Computed values

We ran ωB97M-V//ωB97X-D3(BJ) on gaseous Ge(vinyl) (name: vinylgermanium) and found that its proportion of Ge 4p character in the vertically ionised molecular orbital is 91 %, its proportion of C 2p character in the vertically ionised molecular orbital is 5 % and its root-mean-square radius of the orbital emptied on vertical ionisation is 1.8 angstrom.